DFT-r2SCAN run on indium zinc oxide (amorphous, 1 In per 3 Zn), Zn atom (bonded to 3 O; to 4 O without the defect; 2.44 Å from the defect) at an O vacancy (charge 0; the missing O was bonded to 1 In and 3 Zn; nearest metals Zn at 1.7 Å, Zn at 1.8 Å, In at 2.0 Å, Zn at 2.4 Å and In at 3.3 Å) (remark: not checked against measurements; a learned potential made the glass; with the core hole its sign may differ) finished: ΔEB(Zn 1s, initial state) with respect to the pristine-film Zn average = 0.89 eV, initial-state contribution to the Zn 1s binding energy shift, referenced to the same atom with no defect present = 0.79 eV
HISS run on O vacancy near the interfaces of HfO2 over SiO2 on Si(110), amorphous HfO2 side of the first SiO2/HfO2 boundary, interface 2, depth 3.5 Å, site coordinated to 3 Hf (remark: one site in one model; one charge is only metastable; the glass itself may hold the carrier; the defect moves or rebonds away from this site; a lower structure may be missing; the same calculation in HSE06 missed its lab check) finished: trap energy ET − EV for the +2/+1 transition, referenced to the Si valence band = 1.59 eV
r2SCAN+rVV10 run on GaMe3 adsorbed on fluorinated monoclinic HfO2(001), with 7.6 bridging F per nm², not dissociated, surface concentration 0.95E14 cm-2 (remark: one of several forms of this termination; the surface is metastable, as it has a lower form) finished: net QTAIM charge of the adsorbate = 0.08 e, adsorption-induced vacuum level shift = -0.10 eV
collision-limit rate theory on PW6B95-D3(BJ)//ωB97X-D3(BJ) run on the gas-phase protolysis Ir(acac)(cod) + CH3OH → Ir(CH3O)(cod) + Hacac, Hacac: acetylacetone (enol), acac: acetylacetonate, cod: 1,5-cyclooctadiene (remark: the same calculation in ωB97M-V missed its lab check on rates; no saddle was found, and the real rate may be far lower) finished: log10 k∞ at 100 °C (upper limit, k∞ in cm³ molecule⁻¹ s⁻¹) = -28.0, log10 k∞ at 200 °C (upper limit, k∞ in cm³ molecule⁻¹ s⁻¹) = -23.7, log10 k∞ at 300 °C (upper limit, k∞ in cm³ molecule⁻¹ s⁻¹) = -20.8, log10 k∞ at 400 °C (upper limit, k∞ in cm³ molecule⁻¹ s⁻¹) = -18.8
harmonic transition-state theory on RPBE//rev-vdW-DF2 run on dissociation of adsorbed cyclo[C(C(CH)(CH3))CHCHC(CH2)CHCH] into cyclo[C(C(C)(CH3))CHCHC(CH2)CHCH]* and H* on Ru(0001) finished: log10(k1/s⁻¹), forward step, T = 200 °C = 11.3, log10(k1/s⁻¹), forward step, T = 300 °C = 11.6, log10(k1/s⁻¹), forward step, T = 400 °C = 11.9, base-10 logarithm of the per-site reverse rate constant in s⁻¹ at 300 °C and unit coverages = 7.8
scalar-relativistic MP2 run on an isolated pair of neutral Cl and Kr atoms, lowest electronic state found, head-on collision, by centre-of-mass energy (remark: not checked against measurements) finished: minimum approach distance at an energy of 1 eV = 2.286 Å, minimum approach distance at an energy of 3 eV = 2.005 Å, minimum approach distance at an energy of 10 eV = 1.676 Å, minimum approach distance at an energy of 30 eV = 1.358 Å, minimum approach distance at an energy of 100 eV = 1.056 Å, minimum approach distance at an energy of 300 eV = 0.780 Å
DFT-PBEsol run on cobalt aluminide (CoAl) (Pm-3m), isolated [111] wire in vacuum, 0.84 nm in diameter,, 24-atom Al12Co12 repeat unit finished: average change in bond distances from the unrelaxed bulk cut to the optimized geometry = -1.1 %, greatest width of the nanowire between atomic centres = 6.9 Å
r2SCAN ΔSCF run on amorphous In-Ga-Zn oxide (In:Ga:Zn = 1:2:1), In atom (neighbours O at 2.06, 2.07, 2.17 and 2.29 Å; H at 1.77 Å; nearest metal Ga at 3.07 Å; 1.77 Å from the defect) at an O vacancy holding two H (charge 0; as two H on metals; the missing O was bonded to 3 In; nearest metals In at 2.1 Å, In at 2.1 Å, In at 2.1 Å, Ga at 3.2 Å and Zn at 3.7 Å) (remark: not checked against measurements; a learned potential made the glass) finished: In 3d chemical shift in binding energy, referenced to the average of all In sites in the defect-free film = 0.15 eV
rev-vdW-DF2 run on chain-C6 adsorbed on Al-terminated γ-TiAl(110), chain-C6: a chain of bare carbon atoms finished: nearest surface Ti distance from adsorbate C = 2.04 Å, nearest surface Al distance from adsorbate C = 1.96 Å, d_max(C-C) within the adsorbate = 1.44 Å
r2SCAN+rVV10 run on a shorted capacitor of polar (Pca21) Hf0.5Zr0.5O2 (001) between Ti-ended TiN(111) electrodes, 8 cation planes thick, ordered alloy, rock-salt TiN strained to fit the film, abrupt single-domain model, polarization counted from cubic fluorite, with 1/6 O added for each outermost cation at its top interface, polarized away from the top interface (remark: not checked against measurements; the film became distorted at an interface; the reference film became distorted at an interface; includes any change in the interface's reconstruction) finished: energy relative to the stoichiometric interface (O2 reference at 0 K, uncorrected) = -5.57 eV per O added
r2SCAN+rVV10 run on bare amorphous InGaZnO4, surface Zn atom (bonded to 3 O, and to C of the adsorbate; 0.9 Å below the adsorbate-free surface's top heavy atom) beside intact adsorbed GaEt3, coverage 0.86 per nm² (remark: one small patch, and a learned potential made the glass; partly dissociated, with a bond stretched by over 18%; at best metastable, as a reacted form is lower) finished: minimum bond distance r_min(Zn–O) = 1.88 Å, longest Zn–O bond length = 2.10 Å, Zn(surface)-C(adsorbate) bond distance = 2.05 Å
r2SCAN+rVV10//rev-vdW-DF2 run on the reaction CH3CC(O)CCHCHC* → CH2CC(O)CCHCHC* + H* on Ir(111) (remark: the same calculation in rev-vdW-DF2 missed its lab check) finished: forward barrier Ea,fwd, referenced to the adsorbed reactant = 0.40 eV
ωB97X-D3(BJ) run on gaseous CClI⁻, doublet, anion of: chloroiodomethylene finished: ω_harm (mode 1 of 3, numbered by increasing wavenumber) = 170 cm^-1, ω_harm (mode 2 of 3, numbered by increasing wavenumber) = 410 cm^-1, ω_harm (mode 3 of 3, numbered by increasing wavenumber) = 574 cm^-1
r2SCAN ΔSCF on r2SCAN+rVV10 geometries run on amorphous SiO2 surface with OH at an areal density of 4.1 nm⁻², surface O atom (bonded to H and Si, and to Al of the adsorbate; donating an H bond to O; 0.1 Å below the adsorbate-free surface's top heavy atom) beside intact adsorbed AlCl3, adsorption density 0.69 nm⁻² (remark: its lab check passed, but had no case like this; one small patch, and a learned potential made the glass; the surface is metastable, as it has a lower form) finished: O 1s BE (vs. E_vac of the adsorbate-free surface, one-point calibration to experiment) = 539.46 eV, O 1s relative binding energy (substrate line set to zero) = 1.26 eV, initial-state part of BE(O 1s) − BE(substrate O 1s) = 1.10 eV, relaxation contribution to the O 1s chemical shift with respect to the substrate peak = 0.16 eV
DD-PBE0 run on one N atom replacing one O atom in amorphous In-Ga-Zn oxide (In:Ga:Zn atomic ratio 4:2:3), where the host O had one 1.94 Å bond to Zn and three bonds to In of 2.12, 2.24 and 2.28 Å (remark: a learned potential made the glass; not checked against measurements, and a related check on crystals missed; a single hole may be bound too weakly; one site in one model) finished: effective U parameter (correlation energy) = -0.33 eV
PBE0-D3(BJ) run on gaseous InBr3(thf), thf: tetrahydrofuran finished: r_min(In–Br), centre to ligand = 2.461 Å, longest In–Br distance from central atom to ligand = 2.479 Å, distance from the central In to the ligand O atom = 2.241 Å, IAO charge on the central In = 0.81 e, QTAIM charge on the central In = 1.53 e